[rev-vdW-DF2] bilayer of GaSe-type GaInS2 (S-Ga-In-S from the bottom) on PtSe2 in AbC AbbA stacking, stacking order: bottom → top, anions: uppercase, in-plane lattices: strained to match (remark: not checked against measurements): out-of-plane potential difference (top minus bottom, in vacuum) = -225.3 mV, wavenumber of the rigid-layer shear mode = 18.6 cm⁻¹, LB mode frequency (rigid-layer approximation) = 24.0 cm⁻¹
[r2SCAN+rVV10] LaCl₃ (101̄0), reaction La(HCOO)3* → La vacancy + La(HCOO)3(g) at a top La atom (originally bonded to 8 Cl), 1.96 nm² surface cell (remark: not checked against measurements): desorption energy of the etching product = 5.03 eV
[optB86b-vdW] antiparallel bilayer of Bi2Se3 sliding from AbCaB CbAcB to AbCaB AcBaC stacking, stacking notation starts at the bottom, capitals mark anions (remark: not checked against measurements; sensitive to the choice of valence shells): Frenkel-Kontorova shear soliton energy = 0.867 eV/nm, tensile domain wall energy (Frenkel-Kontorova model) = 1.436 eV/nm, tensile soliton width (Frenkel-Kontorova model) = 5.46 nm
[DD-PBE0 on HSE06 geometries] β-silicon carbide, Si on the C site, 3C polytype, charge +1, spin 1/2, about Cs symmetry, nucleus: Si with 3 C at 1.86 to 1.88 Å and 1 Si at 2.16 Å, 2.16 Å from the atom with the most spin, mean of 2 alike: local spin population from Voronoi analysis = 0.017 electrons
[optB88-vdW//rev-vdW-DF2] loss of one H atom from adsorbed CH₃OH to the Ir(211) surface, leaving CH₃O* and H*, at a CO precoverage of 9.1 per nm², surface cell area 1.09 nm² (remark: the same calculation in rev-vdW-DF2 missed its lab check on clean surfaces' barriers; any barrier to entering the layer is left out): transition-state energy relative to the gas-phase reactant = 0.16 eV
[r2SCAN] non-crystalline In–Ga–Zn oxide with [In]:[Ga]:[Zn] = 10:1:1, In atom (bonded to 6 O; to 5 O without the defect; 2.20 Å from the defect) at an O vacancy (charge +2; the missing O was bonded to 4 In; nearest metals In at 2.1 Å, In at 2.2 Å, In at 2.5 Å, In at 2.7 Å and In at 3.0 Å) (remark: such values missed their lab check, which had only other elements; a learned potential made the glass; includes a lasting rearrangement of the glass): indium-115 quadrupolar coupling C_Q = -158 MHz, quadrupolar asymmetry parameter η_Q = 0.17
[binary-encounter-Bethe (BEB) theory on G0W0 levels//ωB97X-D3(BJ)] gaseous SbH2(OSiMe3), name: dihydrido(trimethylsiloxo)antimony (remark: not checked against measurements): total ionization cross section at an incident electron energy of 70 eV = 20.0 Å², total ionization cross section at an incident electron energy of 100 eV = 19.1 Å², total ionization cross section at an incident electron energy of 200 eV = 14.8 Å², total ionization cross section at an incident electron energy of 500 eV = 8.47 Å², total ionization cross section at an incident electron energy of 1000 eV = 5.09 Å²
[PBEsol ΔSCF on r2SCAN+rVV10 geometries] hydroxylated (001) face of anatase-phase TiO₂ bearing 4.7 terminal OH groups per square nanometer, O atom (in C4H11O3Ti; bonded to C and Ti, and to Ti of the surface) of the adsorbed product of the step O-Ti(OEt)3* + H2O → O-Ti(OH)(OEt)2* + EtOH (earlier: Ti(OEt)4 monomer binds at O-H and loses OEt as EtOH), surface coverage 0.78 nm⁻² (remark: its lab check passed, but had no case like this; the real surface's full reconstruction is left out; the product may have lower forms): O 1s core-level binding energy (CLBE, from the surface's pre-adsorption vacuum level, aligned to one measured peak) = 537.05 eV, O 1s binding energy shift relative to the substrate peak = 1.37 eV
[r2SCAN] α-gallium nitride, vacancy on the N sublattice neighboring Ga-site Be, net spin moment: 1 μB for charge +1, 0 μB for charge 0 (remark: one charge is never the lowest (negative U)): ΔQ (+1/0) = 3.49 amu^½ Å, largest atomic displacement between the +1 and 0 charge states = 0.23 angstrom
[r2SCAN+rVV10] Ge4SeS3 (P-1), Be on Ge's site, an ordered alloy, on the 2i site with 3 S neighbours at a mean 2.44 Å: net atomic charge of Be from Bader analysis, defect charge state 0 = 1.67 e, net atomic charge of Be from Bader analysis, defect charge state -2 = 1.60 e
[r2SCAN+rVV10//rev-vdW-DF2] reaction HfCp(NH)* → Hf(NH)* + (Cp)* on Hf/N-terminated HfN(100) (remark: the same calculation in rev-vdW-DF2 missed its lab check): activation energy (E_a) relative to the adsorbed reactant state = 1.70 eV
[r2SCAN-D4/SMD//B3LYP-D4] Si–N bond cleavage by aqueous H₂PO₄⁻ in the silicon nitride cluster model SiH(OH)₂-NHSiH₃, 3 extra explicit H2O, [etchant] = 1 M, associative pathway (remark: this method missed its lab check): relative Gibbs energy of the pre-reactive complex (25 °C, separated reactants as zero) = -2.8 kJ/mol, first transition-state free energy referenced to the reactants at infinite separation (silicon–oxygen bond formation, 25 °C) = 53.5 kJ/mol, ΔG_IM relative to the sum of the isolated reactants (adduct intermediate, T = 25 °C) = -0.7 kJ/mol, free energy of the product complex with respect to the isolated reactants at 25 °C = -34.0 kJ/mol
[DD-PBE0 on HSE06 geometries] monoclinic hafnia (#14), Hf-site Zr neighboring Hf-site Ti, charge +1, spin 1/2, about C1 symmetry, nucleus: Ti with 7 O at 1.88 to 2.24 Å, part of the defect, 2.06 Å from the atom with the most spin (remark: not checked against measurements): ⁴⁷Ti quadrupolar coupling constant = 11.2 MHz
[PBEsol on HSE06 geometries] HfZrO4 (Pc), Y on Zr's site next to Y on Zr's site, polar orthorhombic phase, Hf and Zr in alternate (001) planes, charge -1, spin 1/2, about C1 symmetry, nucleus: Zr with 7 O at 1.98 to 2.27 Å, 3.09 Å from the atom with the most spin (remark: this charge is never the stable one; the isotropic part is numerically unsure by about 3 MHz; the isotropic part lacks core polarization): isotropic component of the ⁹¹Zr hyperfine tensor = 2.75 MHz
[DD-PBE0 on HSE06 geometries] hexagonal lanthana (#164), La-site Zn, charge -2, spin 1/2, about Cs symmetry, nucleus: La with 7 O at 2.34 to 2.76 Å, 6.16 Å from the atom with the most spin (remark: this charge is never the stable one; the isotropic part lacks core polarization): isotropic part of the ¹³⁹La hyperfine tensor = 30.7 MHz, lanthanum-139 axial hyperfine parameter b (with A∥ = a + 2b) = 0.22 MHz
[HSE06 ΔSCF on r2SCAN geometries] non-crystalline In–Ga–Zn oxide with [In]:[Ga]:[Zn] = 1:2:1, O atom (neighbours Ga at 1.87 Å (which has 4 O), Zn at 2.08 Å (4 O), In at 2.18 Å (6 O), In at 2.40 Å (6 O); 2.6 Å from the defect) at an O vacancy (charge +2; the missing O was bonded to 1 In and 2 Ga; nearest metals In at 2.4 Å, Ga at 2.4 Å, Zn at 2.7 Å, Zn at 2.8 Å and Zn at 3.0 Å) (remark: not checked against measurements; a learned potential made the glass; without the cell's charged background, about 0.2 eV higher per unit of positive charge): ΔBE(O 1s) relative to the O mean in the defect-free film = 0.05 eV
[r2SCAN] dititanium nitride (#136), Re diffusion by exchange with a vacancy, Ti-site substitutional–vacancy pair, vacancy also on the Ti site (remark: not checked against measurements; activation energies built on it missed their lab check): activation energy for migration in three dimensions = 3.64 eV, highest saddle-point energy for solute jumps, relative to the most stable solute–vacancy pair = 3.64 eV
[ωB97M-V//ωB97X-D3(BJ)] pre-reactive complex for the oxidative addition reaction NiCl₂ + H₂S → NiH(SH)Cl₂ in the gas phase, S = 1 (remark: not checked against measurements): ΔH(298 K) relative to separated reactants = -69.4 kJ/mol
[DD-r2SCAN] zinc-blende gallium phosphide, Ga-site Ir, total magnetization (μB): 0 for q = 0, 1 for q = -1, metastable minimum for q = -1 (remark: the spin is unsure; a lower electronic state was found): ΔQ (0/-1) = 3.22 amu^½ Å, largest atomic displacement between the 0 and -1 charge states = 0.14 angstrom
[binary-encounter-Bethe (BEB) theory on G0W0 levels//ωB97X-D3(BJ)] gaseous GaH3(NMe3), name: trihydrido(trimethylamine)gallium (remark: not checked against measurements): total ionization cross section at an incident electron energy of 70 eV = 15.4 Å², total ionization cross section at an incident electron energy of 100 eV = 15.0 Å², total ionization cross section at an incident electron energy of 200 eV = 12.1 Å², total ionization cross section at an incident electron energy of 500 eV = 7.36 Å², total ionization cross section at an incident electron energy of 1000 eV = 4.57 Å²
[HSE06 at r2SCAN's lattice] bixbyite yttria, O-site N neighboring Y-site Ca, charge +3, C1 symmetry, local vibrational mode: the 2nd highest of 3, an asymmetric O-N-O stretch (remark: its lab check passed, but had no case like this): harmonic frequency = 991 cm⁻¹
[r2SCAN with half a core hole] a-InGaZnO₄ (cooling rate 3 K/ps), O atom (neighbours Ga at 1.91 Å (which has 5 O), In at 2.07 Å (5 O), In at 2.12 Å (5 O); 2.42 Å from the defect) at an O vacancy (charge +2; the missing O was bonded to 3 In and 1 Zn; nearest metals In at 2.2 Å, In at 2.3 Å, In at 2.6 Å, Zn at 2.7 Å and Ga at 3.1 Å), broadened by 1 eV, energy scale aligned to the experimental peak of ZnO (remark: not checked against measurements; a learned potential made the glass): O K-edge XAS peak cross-section (1st of 5 peaks) = 0.69 Mb, O K-edge XAS peak cross-section (peak 2 of 5) = 0.84 Mb, O K-edge absorption cross section at the 3rd of 5 peaks = 0.90 Mb, photoabsorption cross-section σ at O K-edge peak 4 of 5 = 0.91 Mb, photoabsorption cross-section σ at O K-edge peak 5 of 5 = 0.45 Mb
[r2SCAN] rhombohedral LaAlO3 (R-3c), Ag migration by the interstitial mechanism, path: the lowest for long-range travel, charge +1 (remark: rough, as the host's stress is far from linear; a rival form or path lies close; not checked against measurements): lowest principal component of the activation elastic dipole tensor, transition state minus the orientation average of the ground state (positive if the crystal expands) = -4.6 eV, intermediate principal value of the saddle-point elastic dipole tensor relative to the orientation-averaged ground state (positive = expansive) = 9.4 eV, highest principal value of the activation elastic dipole tensor (saddle point minus orientation-averaged ground state, positive for expansion) = 14.9 eV
[RPBE] zirconium disilicide (#63), C49 (axes c < a < b), (100)-plane shear along [001], relaxed shear with all other stresses zero (remark: not checked against measurements; in r2SCAN an instability sets in before the peak): engineering shear strain at peak shear stress = 24.5 %
[HSE06 on r2SCAN+rVV10 geometries] t-phase Hf₀.₇₅Zr₀.₂₅O₂ (space group P42/nmc) with 6.25 cation% Si, stress-free, Hf₂₃Zr₇Si₂O₆₄ SQS supercell, one configuration (remark: not checked against measurements; the tetragonal cell is distorted, and is tetragonal only on average): HOMO energy relative to the polar Pca2_1 phase, anion-aligned = -0.07 eV, conduction-band offset relative to the polar Pca21 phase (anion-aligned) = 0.04 eV
[PBE0-D3(BJ)/SMD//B3LYP-D4] SiF₃-CH₂Cl cluster (modelling a low-k film, as deposited or after a plasma) undergoing Si-C bond cleavage by OH⁻ in water, 3 extra explicit H2O, [etchant] = 1 M, associative pathway (remark: this method missed its lab check; no saddle was found, so a constrained structure stands in for it; in ωB97M-V/SMD it lies below a neighboring minimum, so is no barrier from that side): ΔG_TS1 referenced to the separate reactants (Si–O bond making and H transfer, T = 25 °C) = 31.6 kJ/mol
[HSE06 on r2SCAN+rVV10 geometries] Pbcn ZrO₂ (010) slab in vacuum (6 cation layers), hkl relative to a 5.0 Å × 5.6 Å × 5.2 Å cell, unpassivated (remark: not checked against measurements; the Pbcn crystal isn't quite a minimum; it may have no barrier to the lower form; only metastable): surface energy σ (mean of both faces) = 2.43 J m⁻², excess energy over the monoclinic bulk crystal (space group P21/c) = 770.9 meV per cation
[rev-vdW-DF2] adsorbed Al(CH₃)₂ on Al-terminated Al₃Ti(110) carrying 8.6 pre-adsorbed Br per nm², surface cell area 1.4 nm² (remark: the surface itself rearranges; the layer rearranges into a lower form than its reference; the layer has a lower arrangement that the search missed; may include a further rebuilding of the surface): net Bader charge of the adsorbate = 0.82 e, work function shift upon adsorption = -0.32 eV, highest harmonic wavenumber of the adsorbate = 3020 cm⁻¹
[ωB97M-V/SMD//B3LYP-D4 with 12 explicit outer waters] dication [Fe(C₅H₁₁NO₂S)(OH)(H₂O)₄]²⁺ in water, octahedral, sextet, ligand bound by 1 carboxyl O, protonated at amine N; ligand, in any protonation state: L-methioninate: total IAO charge on the outer water molecules = 0.55 e
[r2SCAN-D4/SMD//B3LYP-D4] SiF₃-CH₂SiH₃ Si-C bond oxidation by aqueous H₂SO₅, cluster model of SiC or SiCO, multi-step oxidation pathway, 3 extra explicit waters, 1 mol L⁻¹ pre-associated etchant (remark: this method missed its lab check; B3LYP-D4 and ωB97M-V disagree, so the saddle may be misplaced): Gibbs free energy barrier at 25 °C (largest rise from the reactants or any preceding minimum) = 86.3 kJ/mol, log10 of the Eyring rate constant per bond (s⁻¹) at 25 °C and 1 M preassociated etchant = -2.3
[HSE06 on r2SCAN geometries] amorphous indium zinc oxide with an atomic In:Zn ratio of 1:1, In atom (bonded to 6 O; 3.89 Å from the defect) at an O vacancy (charge +2; the missing O was bonded to 1 In and 3 Zn; nearest metals In at 1.9 Å, Zn at 2.2 Å, Zn at 2.6 Å, Zn at 3.0 Å and Zn at 3.3 Å) (remark: such values missed their lab check, which had only other elements; a learned potential made the glass; includes a lasting rearrangement of the glass): indium-115 quadrupolar coupling C_Q = 303 MHz
[RPBE] W (Im-3m), ordered alloy with Hf on 1 of 16 W sites, neutral W15Hf cell of symmetry Pm-3m, in tension along [100], other stresses relaxed (remark: not checked against measurements; earlier instabilities weren't tested): ideal tensile strength (ITS, first local maximum in true stress) = 26.7 GPa, ε_eng at peak tensile stress = 15 %, change in ideal tensile strength relative to the pure host = -2.5 %